{"compound": "cubic zirconium(III) nitride", "space_group": "Fm-3m", "system": "free-standing [110] NW (diameter 0.81 nm), Zr7N7 per period, 14 atoms in total", "method": "r2SCAN", "remark": "magnetic here, unlike the bulk, perhaps spuriously", "average bond length change upon relaxation from the ideal cut [%]": -2.9, "largest center-to-center distance between atoms across the nanowire [angstrom]": 7.3}
{"compound": "cubic copper", "space_group": "Fm-3m", "system": "free-standing [110] NW (diameter 1.02 nm), 18 atoms in one repeat length", "method": "r2SCAN", "average bond length change upon relaxation from the ideal cut [%]": -1.1, "largest center-to-center distance between atoms across the nanowire [angstrom]": 9.5}
{"compound": "cubic iridium", "space_group": "Fm-3m", "system": "free-standing [110] NW (diameter 0.97 nm), 14 atoms in one repeat length", "method": "r2SCAN", "remark": "magnetic here, unlike the bulk, perhaps spuriously", "average bond length change upon relaxation from the ideal cut [%]": -1.8, "largest center-to-center distance between atoms across the nanowire [angstrom]": 7.9}
{"compound": "cubic columbium", "space_group": "Im-3m", "system": "free-standing [100] NW (diameter 0.79 nm), 9 atoms in one repeat length", "method": "r2SCAN", "remark": "magnetic here, unlike the bulk, perhaps spuriously", "average bond length change upon relaxation from the ideal cut [%]": -3.3, "largest center-to-center distance between atoms across the nanowire [angstrom]": 6.0}
{"compound": "orthorhombic dinickel silicide", "space_group": "Pnma", "system": "free-standing [001] NW (diameter 0.48 nm), Ni8Si4 per period, 12 atoms in total", "method": "r2SCAN", "remark": "magnetic here, unlike the bulk, perhaps spuriously", "average bond length change upon relaxation from the ideal cut [%]": -3.2, "largest center-to-center distance between atoms across the nanowire [angstrom]": 3.3}
{"compound": "NiSi", "space_group": "Pnma", "system": "free-standing 0.6 nm diameter [010] nanowire, 8 atoms per repeat, as Ni4Si4", "method": "r2SCAN", "average bond length change upon relaxation from the ideal cut [%]": -3.4, "largest center-to-center distance between atoms across the nanowire [angstrom]": 5.1}
{"compound": "cubic intermetallic PtAl", "space_group": "P2_13", "system": "free-standing [110] NW (diameter 0.46 nm), Al4Pt4 per period, 8 atoms in total", "method": "r2SCAN", "remark": "partly reconstructed from the ideal cut", "average bond length change upon relaxation from the ideal cut [%]": -3.7, "largest center-to-center distance between atoms across the nanowire [angstrom]": 3.2}
{"compound": "hexagonal molybdenum monophosphide", "space_group": "P-6m2", "system": "free-standing [0001] NW (diameter 0.48 nm), Mo2P2 per period, 4 atoms in total", "method": "r2SCAN", "remark": "partly reconstructed from the ideal cut", "average bond length change upon relaxation from the ideal cut [%]": 2.5, "largest center-to-center distance between atoms across the nanowire [angstrom]": 3.3}
{"compound": "tetragonal moly disilicide", "space_group": "I4/mmm", "system": "free-standing [001] NW (diameter 1.28 nm), Mo25Si50 per period, 75 atoms in total", "method": "r2SCAN", "remark": "magnetic here, unlike the bulk, perhaps spuriously", "average bond length change upon relaxation from the ideal cut [%]": -1.1, "largest center-to-center distance between atoms across the nanowire [angstrom]": 12.6}
{"compound": "WC", "space_group": "P-6m2", "system": "free-standing 1.33 nm diameter [0001] nanowire, 38 atoms per repeat, as W19C19", "method": "r2SCAN", "remark": "partly reconstructed from the ideal cut; magnetic here, unlike the bulk, perhaps spuriously", "average bond length change upon relaxation from the ideal cut [%]": -1.5, "largest center-to-center distance between atoms across the nanowire [angstrom]": 11.8}
{"compound": "hexagonal elemental ruthenium", "space_group": "P6_3/mmc", "system": "free-standing [2-1-10] NW (diameter 0.94 nm), 14 atoms in one repeat length", "method": "r2SCAN", "remark": "magnetic here, unlike the bulk, perhaps spuriously", "average bond length change upon relaxation from the ideal cut [%]": -1.8, "largest center-to-center distance between atoms across the nanowire [angstrom]": 8.7}
{"compound": "RuAl", "space_group": "Pm-3m", "system": "free-standing 0.95 nm diameter [100] nanowire, 16 atoms per repeat, as Al8Ru8", "method": "r2SCAN", "remark": "magnetic here, unlike the bulk, perhaps spuriously", "average bond length change upon relaxation from the ideal cut [%]": -1.3, "largest center-to-center distance between atoms across the nanowire [angstrom]": 8.7}
{"compound": "hexagonal niobium disilicide", "space_group": "P6_222", "system": "free-standing [2-1-10] NW (diameter 0.84 nm), Nb6Si12 per period, 18 atoms in total", "method": "r2SCAN", "remark": "partly reconstructed from the ideal cut", "average bond length change upon relaxation from the ideal cut [%]": -2.2, "largest center-to-center distance between atoms across the nanowire [angstrom]": 7.2}
{"compound": "cubic platinum", "space_group": "Fm-3m", "system": "free-standing [111] NW (diameter 0.73 nm), 19 atoms in one repeat length", "method": "PBEsol", "average bond length change upon relaxation from the ideal cut [%]": -2.2, "largest center-to-center distance between atoms across the nanowire [angstrom]": 5.9}
{"compound": "cubic rhodium monosilicide", "space_group": "P2_13", "system": "free-standing [111] NW (diameter 0.64 nm), Rh10Si10 per period, 20 atoms in total", "method": "r2SCAN", "average bond length change upon relaxation from the ideal cut [%]": -2.6, "largest center-to-center distance between atoms across the nanowire [angstrom]": 4.8}
{"compound": "NiSi2", "space_group": "Fm-3m", "system": "free-standing 1.05 nm diameter [100] nanowire, 36 atoms per repeat, as Ni12Si24", "method": "r2SCAN", "average bond length change upon relaxation from the ideal cut [%]": -1.3, "largest center-to-center distance between atoms across the nanowire [angstrom]": 9.8}
{"compound": "cubic rhodium aluminide", "space_group": "Pm-3m", "system": "free-standing [110] NW (diameter 0.98 nm), Al12Rh12 per period, 24 atoms in total", "method": "r2SCAN", "average bond length change upon relaxation from the ideal cut [%]": -1.5, "largest center-to-center distance between atoms across the nanowire [angstrom]": 8.8}
{"compound": "orthorhombic iridium monosilicide", "space_group": "Pnma", "system": "free-standing [100] NW (diameter 0.62 nm), Ir6Si6 per period, 12 atoms in total", "method": "r2SCAN", "remark": "magnetic here, unlike the bulk, perhaps spuriously", "average bond length change upon relaxation from the ideal cut [%]": -1.9, "largest center-to-center distance between atoms across the nanowire [angstrom]": 4.9}
{"compound": "TiSi2", "space_group": "Fddd", "system": "free-standing 0.57 nm diameter [010] nanowire, with a the shortest axis and c the longest, 15 atoms per repeat, as Ti5Si10", "method": "r2SCAN", "remark": "partly reconstructed from the ideal cut", "average bond length change upon relaxation from the ideal cut [%]": 3.7, "largest center-to-center distance between atoms across the nanowire [angstrom]": 4.9}
{"compound": "hexagonal cobalt metal", "space_group": "P6_3/mmc", "system": "free-standing [10-10] NW (diameter 0.56 nm), 10 atoms in one repeat length", "method": "PBEsol", "average bond length change upon relaxation from the ideal cut [%]": -3.2, "largest center-to-center distance between atoms across the nanowire [angstrom]": 5.0}
{"compound": "tetragonal tungsten silicide", "space_group": "I4/mmm", "system": "free-standing [100] NW (diameter 1.06 nm), W7Si14 per period, 21 atoms in total", "method": "r2SCAN", "remark": "magnetic here, unlike the bulk, perhaps spuriously", "average bond length change upon relaxation from the ideal cut [%]": -1.3, "largest center-to-center distance between atoms across the nanowire [angstrom]": 10.1}
{"compound": "TaN", "space_group": "P-6m2", "system": "free-standing 0.99 nm diameter [10-10] nanowire, 36 atoms per repeat, as Ta18N18", "method": "r2SCAN", "remark": "magnetic here, unlike the bulk, perhaps spuriously", "average bond length change upon relaxation from the ideal cut [%]": -2.6, "largest center-to-center distance between atoms across the nanowire [angstrom]": 9.1}
{"compound": "tetragonal tantalum monophosphide", "space_group": "I4_1md", "system": "free-standing [110] NW (diameter 0.65 nm), Ta5P5 per period, 10 atoms in total", "method": "r2SCAN", "remark": "partly reconstructed from the ideal cut", "average bond length change upon relaxation from the ideal cut [%]": 5.3, "largest center-to-center distance between atoms across the nanowire [angstrom]": 4.8}
{"compound": "tetragonal niobium monophosphide", "space_group": "I4_1md", "system": "free-standing [100] NW (diameter 1.21 nm), Nb12P12 per period, 24 atoms in total", "method": "r2SCAN", "remark": "magnetic here, unlike the bulk, perhaps spuriously", "average bond length change upon relaxation from the ideal cut [%]": -1.2, "largest center-to-center distance between atoms across the nanowire [angstrom]": 11.6}
{"compound": "cubic metallic silver", "space_group": "Fm-3m", "system": "free-standing [110] NW (diameter 1.32 nm), 23 atoms in one repeat length", "method": "r2SCAN", "average bond length change upon relaxation from the ideal cut [%]": -0.8, "largest center-to-center distance between atoms across the nanowire [angstrom]": 12.4}
{"compound": "orthorhombic titanium monosilicide", "space_group": "Pnma", "system": "free-standing [100] NW (diameter 0.59 nm), Ti6Si6 per period, 12 atoms in total", "method": "r2SCAN", "remark": "partly reconstructed from the ideal cut; magnetic here, unlike the bulk, perhaps spuriously", "average bond length change upon relaxation from the ideal cut [%]": 3.2, "largest center-to-center distance between atoms across the nanowire [angstrom]": 5.2}
{"compound": "tetragonal copper dialuminide", "space_group": "I4/mcm", "system": "free-standing [100] NW (diameter 0.43 nm), Al4Cu2 per period, 6 atoms in total", "method": "r2SCAN", "remark": "partly reconstructed from the ideal cut", "average bond length change upon relaxation from the ideal cut [%]": -0.8, "largest center-to-center distance between atoms across the nanowire [angstrom]": 3.2}
{"compound": "cubic scandium trialuminide", "space_group": "Pm-3m", "system": "free-standing [111] NW (diameter 1.31 nm), Al42Sc14 per period, 56 atoms in total", "method": "r2SCAN", "average bond length change upon relaxation from the ideal cut [%]": -0.6, "largest center-to-center distance between atoms across the nanowire [angstrom]": 12.4}
{"compound": "Ta", "space_group": "Im-3m", "system": "free-standing 1.33 nm diameter [110] nanowire, 36 atoms per repeat", "method": "r2SCAN", "remark": "magnetic here, unlike the bulk, perhaps spuriously", "average bond length change upon relaxation from the ideal cut [%]": -2.1, "largest center-to-center distance between atoms across the nanowire [angstrom]": 12.0}
{"compound": "cubic cobalt monoaluminide", "space_group": "Pm-3m", "system": "free-standing [110] NW (diameter 0.66 nm), Al6Co6 per period, 12 atoms in total", "method": "PBEsol", "average bond length change upon relaxation from the ideal cut [%]": -1.9, "largest center-to-center distance between atoms across the nanowire [angstrom]": 5.6}
{"compound": "orthorhombic platinum monosilicide", "space_group": "Pnma", "system": "free-standing [010] NW (diameter 0.46 nm), Pt2Si2 per period, 4 atoms in total", "method": "r2SCAN", "remark": "the relaxation wasn't fully converged; magnetic here, unlike the bulk, perhaps spuriously", "average bond length change upon relaxation from the ideal cut [%]": -4.1, "largest center-to-center distance between atoms across the nanowire [angstrom]": 3.1}
{"compound": "tetragonal niobium monoarsenide", "space_group": "I4_1md", "system": "free-standing [110] NW (diameter 0.96 nm), Nb10As10 per period, 20 atoms in total", "method": "r2SCAN", "remark": "partly reconstructed from the ideal cut", "average bond length change upon relaxation from the ideal cut [%]": 0.6, "largest center-to-center distance between atoms across the nanowire [angstrom]": 8.0}